First-principles data

## PtAg2Cu3 in P2/m
DFT-r2SCAN results
remark: without LO-TO splitting
top optical phonon: 226 cm⁻¹

## AgAuIn2 in Amm2
DFT-HSE06 results
theoretical band gap: 0.00 eV

## TaRuCo in P6_3/mmc, uniaxially strained by -1.5% along [0001]
DFT-r2SCAN results
remark: without LO-TO splitting
top optical phonon: 285 cm⁻¹

## CrIr3 in Pm-3m, -0.75% biaxial strain in the (110) plane
LDA (VWN) results
density of states within about 0.2 eV of the Fermi level: 0.746 states/eV per atom
mean Fermi velocity: 5.422 10⁵ m/s
spin polarisation near the Fermi level: 38.82 %
largest spin moment on one atom: 1.458 μB

## CdY2Ag in P4/mmm, (001) biaxial strain, ε = +1.2%
DFT-r2SCAN results
density of states within about 0.2 eV of the Fermi level: 0.728 states/eV per atom
mean Fermi velocity: 3.911 10⁵ m/s
energy relative to the unstrained cell: 1.653 meV/atom
mean in-plane stress, positive in tension: 1.085 GPa

## SrTiO3 in R-3
MACE-MPA-0 (machine-learned potential) results
energy of formation: -3.20 eV per atom
observed: SrTiO3 (Pm-3m): formation enthalpy = -398.9 kcal/mol

## zinc selenide
DFT-HSE06 results
theoretical band gap: 2.44 eV
observed: band gap = 2.67 eV (cubic, 300 K)

## K2Na2HgAs2 in R-3m
DFT-r2SCAN results
lowest optical phonon at the zone centre (negative if imaginary): 32.96 cm⁻¹

## TlGaSSe in P6_3mc
rVV10 results
volume: 27.0 Å³ per atom

## ZnAt2 in P-3m1
HSE06+D3 results
lattice constant a: 4.163 Å
lattice constant c: 7.084 Å
density: 7.579 g/cm³
mean distance to the nearest neighbour: 2.934 Å
mean distance from Zn to its 6 nearest neighbours: 2.934 Å

## MgCd4S2Se3 in Imm2
TM results
hole mass (harmonic mean over directions): 0.343 m_e

## Hf4Mn in I4/m
RPA@r2SCAN results
energy of formation: -0.03 eV per atom

## KB2NbO6 in R-3
GW (G0W0 from HSE06) results
theoretical band gap: 5.34 eV

## TaNbNi in Fmmm
DFT-PBEsol results
energy of formation: -0.22 eV per atom

## Ga4AlP4As in Imm2, (010) biaxial strain, ε = +0.8%
BEEF-vdW results
energy relative to the unstrained cell: 1.159 meV/atom
mean in-plane stress, positive in tension: 1.284 GPa

## A15 Nb3Ge in Pm-3n, +3% uniaxial strain along [001]
HISS+SOC results
density of states within about 0.2 eV of the Fermi level: 0.728 states/eV per atom